Simulation summary

According to PBEsol, wurtzite aluminum phosphide (P63mc) ((0001) in-plane biaxial strain of -1.6%) has a volume of 20.0 Å³ per atom. According to HSE06, HfMo2CN2 (I4mm) has a theoretical band gap of 0.00 eV. At the rMS-RPBEl level, BaPbTe2 (R-3m) shows a volume of 40.0 Å³ per atom. According to rVV10, BaCa2I6 (R-3m) has an electron band mass of 0.91 m0. At the rVV10 level, Zr3S2Se4 (P3m1) shows a hole conductivity effective mass (directional harmonic mean) of 0.271 m0, a modulus of rigidity (Hill average) of 22.78 GPa, a polycrystalline Young's modulus (Hill) of 56.59 GPa, an elastic stiffness coefficient c11 of 113.4 GPa and an elastic stiffness coefficient c12 of 25.37 GPa. At the MACE-MPA-0 (machine-learned potential) level, CuNi2PdSc4 (R-3m) ((10-10)-plane biaxial strain: +1%, cell clamped out of plane) shows a lowest optical-branch frequency at the BZ center (negative for an imaginary mode) of 66.98 cm⁻¹. According to r2SCAN+D3(BJ), RuO4 (I-42m) (at 3 GPa) has a volume of 13.1 Å³ per atom. At the HSE06 level, CdIn2O6Zn2 (R3m) (5 GPa) shows a ΔV/V of -3.211 %. According to PBEsol, V (vanadium) (Fddd) has a lowest optical-branch frequency at the BZ center (negative for an imaginary mode) of -59.12 cm⁻¹. At the PBEsol level, AsLaNi (P63/mmc) shows a density of states within about 0.2 eV of the Fermi energy of 0.432 states/eV per atom. According to PBEsol, BaGeO3 (barium germanate) (R-3) ((11-20) in-plane biaxial strain of +0.5%) has a total (electronic + ionic) dielectric constant of 15.6. According to r2SCAN, Al2As3In6Sb5 (Cm) has a theoretical band gap of 0.27 eV. According to r2SCAN+SOC, AuCaSiZn2 (I4mm) (ε_[100] = -1.2%, uniaxial) has a volume of 18.5 Å³ per atom. At the PBEsol level, AsP3Ra2Zn4 (Amm2) shows a volume of 21.7 Å³ per atom. According to SG4, AlGaSc2 (P4/mmm) has an elastic stiffness coefficient c13 of 73.52 GPa, an elastic stiffness coefficient c33 of 97.85 GPa, an elastic stiffness coefficient c44 of 85.28 GPa, a ν_H of 0.292, an aggregate compressional wave velocity V_P of 5.656 km s⁻¹ and a polycrystalline transverse sound velocity of 3.065 km s⁻¹. At the r2SCAN level, GeSi5 (I-4m2) (2 GPa) shows a lowest optical-branch frequency at the BZ center (negative for an imaginary mode) of 113.6 cm⁻¹, a lattice thermal conductivity (κ_xx + κ_yy + κ_zz)/3 at 300 K of 70.23 W m⁻¹ K⁻¹, a κ_L (⊥ c, 300 K) of 75.54 W m⁻¹ K⁻¹ and a direction-averaged lattice contribution to the thermal conductivity at 300 K with every element isotopically pure of 78.15 W m⁻¹ K⁻¹. According to HSE06, Sc2Ru3Ga (Cmmm) has a B_0 of 174 GPa. At the MS-B86bl level, Cu2O4Si (I-42d) ((001)-plane biaxial strain: +1.6%, cell clamped out of plane) shows a density of states within about 0.4 eV of the Fermi energy of 0.389 states/eV per atom, a spin polarisation near the Fermi level of -68.78 % and a largest local spin magnetic moment μ_spin of 0.702 μB. At the PET-OMat-S (machine-learned potential) level, Co3Cr2MoPt3Ta3 (P-1) shows a B_0 of 214 GPa. According to PBEsol, stannite copper zinc silicon selenide has a volume of 20.7 Å³ per atom. At the sX-LDA level, PdSbSn (F-43m) shows a density of states within about 0.2 eV of the Fermi energy of 0.542 states/eV per atom and a mean carrier speed at the Fermi energy of 8.310 10⁵ m/s. At the HSE06 level, BaO6Os2 (P-31m) shows an elastic stiffness coefficient c33 of 98.48 GPa, an elastic stiffness coefficient c44 of 32.51 GPa, a ν_H of 0.396, an aggregate compressional wave velocity V_P of 4.210 km s⁻¹, a polycrystalline transverse sound velocity of 1.745 km s⁻¹ and a θ_D^el of 238.2 K. At the r2SCAN+rVV10 level, Br6CdSn (R-3) shows a formation energy from the elements of -1.03 eV atom⁻¹. According to vdW-DF2, AgC2SbTi4 (P-6m2) has a theoretical band gap of 0.00 eV. According to r2SCAN, CNbSnTa (P-3m1) (with the lattice vectors of VNbCSn) has an electron-phonon resistivity at 300 K of 14.1 uOhm cm. At the r2SCAN level, CdAl4As4S (R3m) (-1% biaxial strain in the (10-10) plane) shows a lowest optical-branch frequency at the BZ center (negative for an imaginary mode) of 40.21 cm⁻¹, a direction-averaged optical dielectric constant of 7.633 and an orientationally averaged refractive index in the long-wavelength limit of 2.763. According to LDA, Ba2BrN2 (C2/c) (remark: doubtful: it includes the strain energy of another functional's geometry) has a formation energy from the elements of -1.47 eV atom⁻¹. According to r2SCAN, In3Ru (P42/mnm) (remark: without LO-TO splitting) has a highest Γ-point phonon frequency of 246 cm⁻¹. According to HSE06, Ga2SSe2 (Cc) has a theoretical E_g^dir of 2.621 eV. At the PBEsol level, CoLaRh (Imma) (remark: not the ground state) shows a volume of 16.8 Å³ per atom. At the r2SCAN level, CdIO2Sb (P21/m) shows an electron band mass of 0.48 m0. At the rVV10 level, Ge2F2IBr (Cc) shows a B_0 of 17 GPa.